{"compound": "2H-tungsten ditelluride", "system": "ε_[112̄0] = -1.5%, uniaxial", "method": "r²SCAN+rVV10", "volume [Å^3/atom]": 25.6}
{"compound": "SmTi2AlN", "space_group": "P4/mmm", "system": "at 1.5 GPa", "method": "GGA-PBEsol", "unit cell dimension a [Å]": 4.163, "lattice parameter c [Å]": 4.674, "crystallographic density Dx [g cm⁻³]": 5.885, "average nearest-neighbor distance [Å]": 2.305, "minimum first-shell distance around Sm [Å]": 2.337, "longest Sm–neighbour distance in the first coordination sphere [Å]": 2.337}
{"compound": "AlRh₇", "space_group": "Fm3̄m, #225", "method": "GFN1-xTB (tight binding)", "G_Hill [GPa]": 106.3, "E_Hill [GPa]": 267.7, "c11 [GPa]": 285.5, "c12 [GPa]": 134.6, "c44 [GPa]": 133.8, "Poisson's ratio (Voigt–Reuss–Hill average)": 0.259}
{"compound": "Au₂InTi₃", "space_group": "P4/mmm, #123", "system": "pressurized to 16 GPa", "method": "HSE", "electronic density of states near the Fermi level (within about 0.2 eV) [states/eV per atom]": 0.441, "spin polarisation of the electronic states near the Fermi level [%]": 14.02}